First-principles data

When Ni3Sn-type AlLa3 in P63/mmc is calculated with r²SCAN+rVV10, the magnetic moment per atom is 0.00 μ_B/atom.
We ran r²SCAN+rVV10 on Hg3V2O8 in P-1 and found that its V/N is 13.6 A^3/atom.
We ran r²SCAN+rVV10 on the lead bismuth sulfide PbBi2S4 in Imma and found that its conduction-band density of states effective mass is 0.17 m_e, its lightest principal electron mass is 0.10 m_e, its electron effective mass in the heaviest direction is 0.45 m_e, its CB to CB+1 separation ΔE at the CBM k-point is 0.19 eV, its hole DOS mass is 0.11 m_e and its smallest principal effective mass of holes is 0.09 m_e.
We ran DFT-r2SCAN on the Ti-Pd-In compound Ti2Pd2In in P4/mbm and found that its density is 8.30 g cm⁻³, its E_hull (compound itself excluded from the hull) is 8 meV/atom, its cohesive energy is 4.53 eV atom⁻¹ and its DOS(EF) is 0.79 per eV per atom.
We ran r²SCAN+rVV10 on the calcium copper iodide CaCuI in P-3m1 and found that its E_f is -0.86 eV atom⁻¹.
When CsSi4Se10H3 in P1 is calculated with r²SCAN+rVV10, the E_f is -0.49 eV atom⁻¹.
We ran r²SCAN+rVV10 on CsCu5S3 in Pmma and found that its magnetic moment per atom is 0.00 μ_B/atom.
When the lanthanum platinum antimonide LaPtSb in F-43m is calculated with DFT-r2SCAN, the E_f is -1.30 eV atom⁻¹.
We ran a learned potential on LiTmCuF6 in P312 and found that its ΔE from this crystal to the lowest-energy alternative found by structure search (both optimized with a machine-learned interatomic potential) is -16 meV/atom.
When HoO4I in Pca21 is calculated with DFT-r2SCAN, the electronic contribution to the dielectric constant from r2SCAN is 4.34.
When the europium osmium boride EuOsB4 in Cmmm is calculated with DFT-r2SCAN, the magnetic moment per atom is 1.05 μ_B/atom.
We ran DFT-r2SCAN on the lanthanum palladium silicide LaPdSi3 in I4mm (element: Pd) and found that its mean Pd 3d5/2 core-level shift due to screening is 0.72 eV.
We ran DFT-r2SCAN on Hg7Cd in I4/mmm (no spin) and found that its density is 11.67 g cm⁻³, its cohesive energy is 0.53 eV atom⁻¹ and its DOS(EF) is 0.32 per eV per atom.
When CuInSi4As4 in P1 (temperature: 300) is calculated with self-consistent phonons (a learned potential corrected by r²SCAN, on DFT's structure as the potential relaxed it when warm), the static frequency of the softest supercell mode at room temperature from SCPH with an r2SCAN-corrected MLIP is 43 cm^-1, the SCPH static frequency of the lowest cell-doubling phonon at room temperature with an r2SCAN-corrected MLIP is 57 cm^-1, the static frequency of the lowest Γ-point optical phonon at room temperature from SCPH with an r2SCAN-corrected potential is 79 cm^-1, the lowest optical phonon frequency at q = 0 in the static limit, if the mode is polar, at room temperature from SCPH with a machine-learned potential corrected to r2SCAN is 79 cm^-1, the SCPH anharmonicity parameter σ at room temperature with an interatomic potential corrected to the r2SCAN level is 0.19 and the volume at room temperature from SCPH with an r2SCAN-corrected machine-learned potential is 21.96 A^3/atom.
When the Sr-Cu-Zn compound SrCu2Zn in R-3m is calculated with DFT-PBEsol, the density is 5.80 g cm⁻³ and the DOS(EF) is 0.45 per eV per atom.
When KScBrCl2 in Cmcm is calculated with r²SCAN+rVV10, the V/N is 27.0 A^3/atom.
We ran DFT-HSE06 on magnesium indium selenide in I-4 and found that its computed bandgap energy is 2.30 eV.
We ran DFT-r2SCAN on ThLa2O4Te in P4/mmm and found that its conduction-band density of states effective mass is 0.73 m_e, its lightest principal electron mass is 0.64 m_e, its electron effective mass in the heaviest direction is 1.22 m_e, its CB to CB+1 separation ΔE at the CBM k-point is 0.34 eV, its hole DOS mass is 4.37 m_e and its smallest principal effective mass of holes is 0.45 m_e.
We ran r²SCAN, of the electrons alone, at long wavelengths on the lanthanum titanium tantalum oxide LaTiTaO6 in Cm and found that its birefringence is 0.142 and its refractive index n is 2.101.
When TaTiSr2O5S in P4mm is calculated with DFT-r2SCAN, the computed bandgap energy is 0.00 eV.
When Li2PtP in P63/mmc is calculated with DFT-r2SCAN, the magnetic moment per atom is 0.00 μ_B/atom.
We ran DFT-r2SCAN on the Ta-Ni compound TaNi2 in I4/mmm and found that its electron-phonon resistivity at 300 K is 18.2 μΩ cm.
When Zn3SiAs2Se2 in P-4m2 is calculated with a calculation of effective masses (r²SCAN on HSE06's structure, without spin-orbit coupling), the average effective mass of holes is 0.55 m_e, the conduction-band density of states effective mass is 0.13 m_e, the lightest principal electron mass is 0.14 m_e, the electron effective mass in the heaviest direction is 0.17 m_e, the CB to CB+1 separation ΔE at the CBM k-point is 0.19 eV and the hole DOS mass is 1.59 m_e.
We ran anisotropic Eliashberg theory in PBEsol on the Th-Rh compound ThRh3 in Pm-3m and found that its Tc obtained by solving the anisotropic Eliashberg equations is 0.0 K.